hybrid DFT (HSE06) predicts that the nitrogen-titanium pair (N_O–Ti_Hf) in o-hafnium(IV) oxide (Pca2₁, No. 29) (energetically preferred configuration in each charge state) (remark: its two charges lie on unlike sites or axes; not checked against measurements) has a (+1/-1) charge transition level above the VBM at -1.5% hydrostatic volume change of 2.130 eV, a (+1/-1) charge transition level above the VBM at +1.5% hydrostatic volume change of 2.132 eV, a CTL (+1/-1) referenced to the valence band edge, -2% in-plane biaxial strain on (001) of 2.129 eV, a CTL (+1/-1) referenced to the valence band edge, +2% in-plane biaxial strain on (001) of 2.099 eV, an ε(+1/-1) − E_VBM under [100] uniaxial stress at -1% strain of 2.145 eV and an ε(+1/-1) − E_VBM under [100] uniaxial stress at +1% strain of 2.116 eV.